First-principles data

With r2SCAN+U, we obtain for Li2FeSiO4 (space group Pnma) a Pugh's ratio B/G of 1.92, a longitudinal elastic wave velocity (vl) of 6.83 km/s, a speed of sound (transverse waves) of 3.79 km/s, an average sound velocity of 4.22 km/s, a θD of 575 K and a lower limit of lattice thermal conductivity of 1.7 W/mK. With r²SCAN, we obtain for PdS2O7 (space group P21/c) an energy separation to the next valence band of the same spin of 0.00 eV.